DFT results

[r²SCAN+rVV10] hydroxylated α-Al2O3(0001) surface with 15.3 bridging OH groups per nm², Fe atom (in C4FeO4; bonded to 4 C, and to O of the surface) of the adsorbed product of the step Fe(CO)5 → Fe(CO)4* + CO, θ = 0.73 nm⁻² (remark: the product may have lower forms): smallest bonded Fe–C distance = 1.75 Å, length of the longest iron–carbon bond = 1.79 Å, adsorbate–surface Fe–O bond length = 2.14 Å, vertical distance above the highest heavy atom of the adsorbate-free surface = 2.2 Å